Computed values

hexagonal LaHgGa (P63mc)
functional: r2SCAN meta-GGA
formation energy: -0.69 eV/atom

orthorhombic ZrTi4N6 (Cmcm), temperature: 1600
functional: PET-MAD
spread in axial thermal expansivity (largest minus smallest) from 300 to 1600 K, by molecular dynamics with a foundation-model potential: 1.6 10⁻⁶/K

rhombohedral Ba24Bi15SbO64 (R3m)
functional: r2SCAN meta-GGA
volume: 18.5 Å^3/atom

monoclinic Ti(CO3)2 (titanium(IV) carbonate) (P21/c), (011) slab
functional: r2SCAN meta-GGA
γ_surf: 0.60 J/m²

monoclinic WO(SO4)2 (P21/c)
functional: r2SCAN+rVV10
magnetic moment: 0.00 μB per atom

orthorhombic BaPdTl (Pbcm), (100) slab
functional: r2SCAN meta-GGA
γ_surf: 0.46 J/m²

Ta2NbRu (Fm-3m)
functional: r2SCAN meta-GGA
shear modulus: 95 GPa
modulus of elasticity in tension: 252 GPa

monoclinic Zr5Se (C2/m), (201) slab
functional: r2SCAN meta-GGA
WF: 3.53 eV

MgRh3In3 (R-3m)
functional: r2SCAN+rVV10
remark: 73% if the elements aren't told apart
area fraction of the dominant facet family in the Wulff shape: 41 %

orthorhombic Y16RhSi31 (Fmm2)
functional: r2SCAN meta-GGA
formation energy: -0.61 eV/atom

layered perovskite lanthanum dititanate (P21), Ru-for-Ti substitution (Ru_Ti)
functional: r2SCAN, against HSE06's band edges
donor ionization energy: 1.98 eV
defect acceptor level above the valence band edge: 3.00 eV
depth of the defect's deepest level from the nearer band edge: 1.98 eV

tetragonal TiGeO4 (P-421m), (101) slab
functional: r2SCAN+rVV10
γ_surf: 1.27 J/m²